Calculations on vacancy-mediated Ru diffusion in zirconium [P6_3/mmc] (on Zr's site, paired with a vacancy of Zr) with optB86b-vdW on r²SCAN geometries (remark: not checked against measurements) yield a migration barrier (within the (001) plane) of 0.91 eV, a top of the highest hop in which the guest moves (above the lowest guest-vacancy pair) of 0.91 eV and a solute-vacancy binding energy (positive if they attract) of 0.28 eV. Calculations on OOH/Ir(111) with optB88-vdW//rev-vdW-DF2 (remark: the same calculation in rev-vdW-DF2 missed its lab check; some starts fell apart, so it may be short-lived) yield a formation energy (against H2O(g) and H2(g)) of 3.14 eV. Calculations on the gas-phase reaction InH3 + H2S → InH2(SH) + H2 with ωB97M-V//PBE0-D3(BJ) in PySCF (remark: not checked against measurements) yield a reaction enthalpy at 298 K of -79.2 kJ/mol. Calculations on the H_i–Cl_O complex in sapphire (aluminium oxide) (charge 0) with DFT-r2SCAN (remark: such values missed their lab check, which had only other elements) yield an initial-state Al 2p binding-energy shift from the perfect crystal (one atom 0.8 Å from the defect's centre) of -0.02 eV, an initial-state Al 2p binding-energy shift from the perfect crystal (one atom 2.5 Å from the defect's centre) of 0.17 eV, an initial-state Al 2p binding-energy shift from the perfect crystal (one atom 3.2 Å from the defect's centre) of 0.17 eV, an initial-state Al 2p binding-energy shift from the perfect crystal (one atom 3.4 Å from the defect's centre) of 0.04 eV and an initial-state Al 2p binding-energy shift from the perfect crystal (one atom 3.6 Å from the defect's centre) of 0.22 eV. Calculations on an O atom (bonded to 2 In and 1 Ga; 3.99 Å from the defect) at an O vacancy holding one H (charge +1; as H on metal; the missing O was bonded to 1 Ga and 2 Zn; nearest metals Ga at 1.8 Å, Zn at 2.1 Å, Zn at 2.8 Å, In at 3.1 Å and Ga at 3.7 Å) in a-InGaZnO4 at a low density of 4.75 g/cm³ with LAK on r²SCAN geometries (remark: such values missed their lab check; a learned potential made the glass) yield a quadrupole coupling C_Q of ¹⁷O of 3.87 MHz. Calculations on Si–H oxidation in Si(SiH3)2(OH)–H (Si cluster model) by H2O2(aq) (3 further explicit waters, etchant at 1 mol/L, multistep oxidation) with DLPNO-CCSD(T)/CBS//B3LYP-D4 plus ωB97M-V/SMD solvation (remark: this method missed its lab check) yield a Gibbs energy of the reactant complex relative to the separated reactants (25 °C) of 27.7 kJ/mol, a Gibbs energy of the first transition state relative to the separated reactants (Si-O forms and 3 H transfers, 25 °C) of 97.2 kJ/mol, a Gibbs energy of the intermediate relative to the separated reactants (adduct, 25 °C) of 36.2 kJ/mol, a Gibbs energy of the second transition state relative to the separated reactants (H-O forms, Si-H breaks, O-O breaks and 2 H transfers, 25 °C) of 126.4 kJ/mol and a Gibbs energy of the product complex relative to the separated reactants (25 °C) of -425.8 kJ/mol. Calculations on the P21/c monoclinic phase of HfO2 with Gd dopants at 6.25% of cation sites and charge-neutralizing O vacancies at 1.56% of sites (clamped to the polar phase's (111) plane at +1% biaxial strain, in its own lowest orientation, one quasi-random Hf30Gd2O63 cell) with DFT (LDA) (remark: not checked against measurements; the monoclinic phase is strongly distorted) yield a mean static permittivity (at fixed strain) of 27.8, a static permittivity normal to the film (at fixed strain, with its long axis at about 55° to the film's normal, its twofold axis at about 55° to the film's normal and the normal within its acute angle) of 24.2, a mean optical permittivity of 4.92, a lowest principal static permittivity (at fixed strain) of 17.3, a middle principal static permittivity (at fixed strain) of 24.0 and a highest principal static permittivity (at fixed strain) of 42.1. With optB88-vdW//rev-vdW-DF2, we obtain for the loss of one H atom from adsorbed C2H5 to the Ru(10-11) surface, leaving C2H4* and H* (remark: the same calculation in rev-vdW-DF2 missed its lab check) an activation barrier from the adsorbed reactant of 0.31 eV. Calculations on t-HfO2 (space group P42/nmc) co-doped with 6.25% Al and 3.12% Si on cation sites plus 1.56% compensating V_O per O site (stress-free, one quasi-random Hf29Al2SiO63 cell) with DFT (LDA) (remark: not checked against measurements; the tetragonal cell is distorted, and is tetragonal only on average) yield a mean optical permittivity of 4.97. Calculations on the reaction AlH3Br* + TiBr3* → TiHBr3* + AlH2Br* on Al-terminated γ-TiAl(110) with r²SCAN+rVV10//rev-vdW-DF2 (remark: this method puts whole depositions too far uphill; a bond is so stretched that an adsorbate may be little more than its pieces; the energy of spin polarization is rev-vdW-DF2's; the slab's lower magnetic state isn't used) yield a reaction energy (each species adsorbed separately) of -0.28 eV. With r²SCAN+rVV10, we obtain for bis(1-dimethylamino-2-methyl-2-propoxo)germanium adsorbed on bare Cu(111) (coverage 0.67 per nm², intact) a deformation energy of the surface of 0.07 eV, a deformation energy of the adsorbate of 0.44 eV, an interaction energy of the deformed adsorbate and surface of -2.75 eV and a nonlocal dispersion term of the adsorption energy of -1.13 eV. With DFT-PBEsol, we obtain for Ti(0001)-supported Ir5 cluster (lowest flat-lying form) (remark: the program warned about an electronic state; the slab's magnetism may be an artefact) a shortest Ir-Ir distance within the cluster of 2.61 Å, a shortest distance to a surface Ti atom of 2.30 Å, a net Hirshfeld spin moment on the cluster of 0.0 μB and an adhesion energy against the free cluster frozen in this shape (positive if bound) of 32.76 eV.